* ordered Mg₀.₅Cd₀.₅Te [Pmc2₁]: r2SCAN and r2SCAN+rVV10 highest polar longitudinal frequency 280 cm-1
* Ba₂SiS₄ [Pnma]: r2SCAN and r2SCAN+rVV10 highest polar longitudinal frequency 577 cm-1